{"formula": "Al2MoO6", "sg": "P42/mnm", "case": "(001) surface plane, 12.9 Å thin film", "xc": "HSE06", "ionization energy [eV]": 6.13}
{"formula": "lithium niobite", "sg": "R3m", "case": "(11-20) surface plane, 8.7 Å thin film", "xc": "r2SCAN+D3(BJ)", "ionization energy [eV]": 3.14}